Calculated properties

formula; space group; theory; result
ordered KBr₀.₆₂₅Cl₀.₃₇₅; R3̄m, no. 166; r2SCAN+rVV10; enthalpy of formation -2.09 eV/atom
Cr₂GaN MAX phase; -; r²SCAN; "absorption cross section per particle volume (C_abs/V) for a small sphere immersed in water, 400 to 700 nm 13 μm²/μm³; absorption cross section per particle volume (C_abs/V) for a small sphere immersed in water, 700 to 1350 nm 3.6 μm²/μm³"